Calculated properties

[Cr(SO4)(H2O)5]⁺ + SO4²⁻ ⇌ [Cr(SO4)2(H2O)4]⁻ + H2O (aq), ligand, in any protonation state: sulfate by r2SCAN-D4/SMD//B3LYP-D4 with 12 explicit outer waters (remark: the same calculation in ωB97M-V/SMD missed its lab check; the method's mean absolute error on like measurements is 2.9 log units; a structure keeps a stray imaginary mode) => log10 of the complex formation constant at 25 °C 5.6
the aqueous equilibrium [Sn(NH2OH)(H2O)4]²⁺ + NH2OH ⇌ [Sn(NH2OH)2(H2O)2]²⁺ + 2 H2O, ligand, in any protonation state: hydroxylamine by LC-ωPBE-D3(BJ)/SMD//B3LYP-D4 with no outer waters (remark: the same calculation in ωB97M-V/SMD missed its lab check; the method's mean absolute error on like measurements is 10.4 log units) => log10 of the complex formation constant at 25 °C 5.2
aqueous complexation reaction [Bi(NH3)3(H2O)5]3+ + NH3 = [Bi(NH3)4(H2O)4]3+ + H2O by r2SCAN-D4/SMD//B3LYP-D4 with no outer waters (remark: the same calculation in ωB97M-V/SMD missed its lab check; the method's mean absolute error on like measurements is 10.1 log units) => log10 of the complex formation constant at 25 °C 4.0
displacement of 3 H2O from [Ge(H2O)4]²⁺(aq) by C3H2O4²⁻(aq) to form [Ge(C3H2O4)(H2O)](aq), ligand, in any protonation state: malonate by ωB97M-V/C-PCM//B3LYP-D4 with no outer waters (remark: the same calculation in ωB97M-V/SMD missed its lab check) => log10 of the complex formation constant at 25 °C 39.8
reaction [GeCl(H2O)2]⁺ + Cl⁻ ⇌ [GeCl2(H2O)] + H2O in aqueous solution by ωB97M-V/C-PCM//B3LYP-D4 with no outer waters (remark: the same calculation in ωB97M-V/SMD missed its lab check) => log10 of the complex formation constant at 25 °C 11.4
conversion of aqueous [Mn(C2H3O2)(H2O)4]⁺ and C2H3O2⁻ into dissolved [Mn(C2H3O2)2(H2O)3] plus H2O, ligand, in any protonation state: acetate by PBE0-D3(BJ)/SMD//B3LYP-D4 with no outer waters (remark: the same calculation in ωB97M-V/SMD missed its lab check; the method's mean absolute error on like measurements is 10.0 log units) => log10 of the complex formation constant at 25 °C 6.1
binding of C2O4²⁻ to [Mo(H2O)6]³⁺ in water to give [Mo(C2O4)(H2O)4]⁺ and 2 H2O, ligand, in any protonation state: oxalate by LC-ωPBE-D3(BJ)/SMD//B3LYP-D4 with no outer waters (remark: the same calculation in ωB97M-V/SMD missed its lab check; the method's mean absolute error on like measurements is 10.4 log units) => log10 of the complex formation constant at 25 °C 24.0
reaction of [Ge(H2O)4]²⁺ with H3SiO4⁻ in water to give [Ge(H3SiO4)(H2O)2]⁺ and 2 H2O, ligand, in any protonation state: silicate by PBE0-D3(BJ)/SMD//B3LYP-D4 with 12 explicit outer waters (remark: the same calculation in ωB97M-V/SMD missed its lab check; the method's mean absolute error on like measurements is 3.3 log units; a structure keeps a stray imaginary mode) => log10 of the complex formation constant at 25 °C 8.8
reaction [Fe(C2H7NO)(H2O)4]²⁺ + C2H7NO ⇌ [Fe(C2H7NO)2(H2O)2]²⁺ + 2 H2O in aqueous solution, ligand, in any protonation state: ethanolamine by ωB97M-V/SMD//B3LYP-D4 with 12 explicit outer waters (remark: this method missed its lab check; the method's mean absolute error on like measurements is 2.5 log units) => log10 of the complex formation constant at 25 °C 0.9, standard molar Gibbs energy of reaction at 25 °C -5.2 kJ mol⁻¹
complexation reaction [Fe(H2O)6]³⁺ + C4H13N3 = [Fe(C4H14N3)(OH)(H2O)3]³⁺ + 2 H2O in water, ligand, in any protonation state: diethylenetriamine by PBE0-D3(BJ)/SMD//B3LYP-D4 with no outer waters (remark: the same calculation in ωB97M-V/SMD missed its lab check; the method's mean absolute error on like measurements is 10.0 log units) => log10 of the complex formation constant at 25 °C 29.7
anation of [Mn(H2O)6]³⁺ by C2H3O2⁻ in aqueous medium to yield [Mn(C2H3O2)(H2O)5]²⁺ and H2O, ligand, in any protonation state: acetate by PBE0-D3(BJ)/SMD//B3LYP-D4 with 12 explicit outer waters (remark: the same calculation in ωB97M-V/SMD missed its lab check; the method's mean absolute error on like measurements is 3.3 log units) => log10 of the complex formation constant at 25 °C 6.9
aqueous equilibrium [Fe(C3H2O4)2(H2O)2]⁻ + C3H2O4²⁻ ⇌ [Fe(C3H2O4)3]³⁻ + 2 H2O, ligand, in any protonation state: malonate by r2SCAN-D4/SMD//B3LYP-D4 with 12 explicit outer waters (remark: the same calculation in ωB97M-V/SMD missed its lab check; the method's mean absolute error on like measurements is 2.9 log units) => log10 of the complex formation constant at 25 °C 0.1
displacement of 2 H2O from [VO(H2O)5]²⁺(aq) by C2O4²⁻(aq) to form [VO(C2O4)(H2O)3](aq), ligand, in any protonation state: oxalate by ωB97M-V/C-PCM//B3LYP-D4 with no outer waters (remark: the same calculation in ωB97M-V/SMD missed its lab check) => log10 of the complex formation constant at 25 °C 31.6
the aqueous equilibrium [V(H2O)6]³⁺ + C2H4NO2⁻ ⇌ [V(C2H5NO2)(OH)(H2O)4]²⁺ + H2O, ligand, in any protonation state: glycinate by ωB97M-V/SMD//B3LYP-D4 with 12 explicit outer waters (remark: this method missed its lab check; the method's mean absolute error on like measurements is 2.5 log units) => log10 of the complex formation constant at 25 °C 8.6, standard molar Gibbs energy of reaction at 25 °C -48.9 kJ mol⁻¹
binding of C5H7NO4²⁻ to [Ce(H2O)8]³⁺ in water to give [Ce(C5H7NO4)(H2O)5]⁺ and 3 H2O, ligand, in any protonation state: L-glutamate by LC-ωPBE-D3(BJ)/SMD//B3LYP-D4 with no outer waters (remark: the same calculation in ωB97M-V/SMD missed its lab check; the method's mean absolute error on like measurements is 10.4 log units) => log10 of the complex formation constant at 25 °C 19.7
binding of I⁻ to [ZnI(H2O)5]⁺ in water to give [ZnI2(H2O)2] and 3 H2O by r2SCAN-D4/SMD//B3LYP-D4 with 12 explicit outer waters (remark: the same calculation in ωB97M-V/SMD missed its lab check; the method's mean absolute error on like measurements is 2.9 log units) => log10 of the complex formation constant at 25 °C -0.1
reaction of [Zn(H2O)6]²⁺ with C5H10NO2S⁻ in water to give [Zn(C5H10NO2S)(H2O)3]⁺ and 3 H2O, ligand, in any protonation state: L-methioninate by PBE0-D3(BJ)/SMD//B3LYP-D4 with no outer waters (remark: the same calculation in ωB97M-V/SMD missed its lab check; the method's mean absolute error on like measurements is 10.0 log units) => log10 of the complex formation constant at 25 °C 16.1
anation of [Mn(H2O)6]³⁺ by H2PO4⁻ in aqueous medium to yield [Mn(H2PO4)(H2O)5]²⁺ and H2O, ligand, in any protonation state: phosphate by PBE0-D3(BJ)/SMD//B3LYP-D4 with no outer waters (remark: the same calculation in ωB97M-V/SMD missed its lab check; the method's mean absolute error on like measurements is 10.0 log units) => log10 of the complex formation constant at 25 °C 16.3
equilibrium between [Mn(H2O)6]³⁺ + C2H4O7P2⁴⁻ and [Mn(C2H5O7P2)(OH)(H2O)3]⁻ + 2 H2O in water, ligand, in any protonation state: 1-hydroxyethane-1,1-diphosphonate by ωB97M-V/C-PCM//B3LYP-D4 with no outer waters (remark: the same calculation in ωB97M-V/SMD missed its lab check) => log10 of the complex formation constant at 25 °C 90.8
aqueous complexation reaction [Ce(H2O)8]³⁺ + SO3²⁻ = [Ce(SO3)(H2O)7]⁺ + H2O, ligand, in any protonation state: sulfite by LC-ωPBE-D3(BJ)/SMD//B3LYP-D4 with no outer waters (remark: the same calculation in ωB97M-V/SMD missed its lab check; the method's mean absolute error on like measurements is 10.4 log units) => log10 of the complex formation constant at 25 °C 16.3
[Ce(H2O)8]³⁺(aq) + C6H6NO6³⁻(aq) ⇌ [Ce(C6H6NO6)(H2O)5](aq) + 3 H2O, ligand, in any protonation state: nitrilotriacetate by ωB97M-V/C-PCM//B3LYP-D4 with no outer waters (remark: the same calculation in ωB97M-V/SMD missed its lab check) => log10 of the complex formation constant at 25 °C 47.0
displacement of 3 H2O from [Ge(H2O)4]²⁺(aq) by C2O4²⁻(aq) to form [Ge(C2O4)(H2O)](aq), ligand, in any protonation state: oxalate by r2SCAN-D4/SMD//B3LYP-D4 with 12 explicit outer waters (remark: the same calculation in ωB97M-V/SMD missed its lab check; the method's mean absolute error on like measurements is 2.9 log units) => log10 of the complex formation constant at 25 °C 10.8
the aqueous equilibrium [Rh(NH3)4(H2O)2]³⁺ + NH3 ⇌ [Rh(NH3)5(H2O)]³⁺ + H2O by ωB97M-V/SMD//B3LYP-D4 with no outer waters (remark: this method missed its lab check; the method's mean absolute error on like measurements is 9.3 log units) => log10 of the complex formation constant at 25 °C 10.2, standard molar Gibbs energy of reaction at 25 °C -58.2 kJ mol⁻¹
displacement of 3 H2O from [CuBr(H2O)3] by Br⁻ to yield [CuBr2]⁻ in water by ωB97M-V/SMD//B3LYP-D4 with no outer waters (remark: this method missed its lab check; the method's mean absolute error on like measurements is 9.3 log units) => log10 of the complex formation constant at 25 °C 12.2, standard molar Gibbs energy of reaction at 25 °C -69.9 kJ mol⁻¹